{"compound": "diamond cubic Si", "space_group": "Fd-3m", "system": "fluorine interstitial", "method": "HSE06", "shortest F–Si bond length, q = +1 [Å]": 1.75}
{"compound": "tetragonal GeSi3", "space_group": "P-4m2", "system": "fluorine on the germanium site, ordered phase of the alloy", "method": "r2SCAN", "remark": "this charge state isn't settled", "shortest F–Si bond length, q = -1 [Å]": 1.65, "displacement of F from the lattice site in charge state -1 [Å]": 1.09}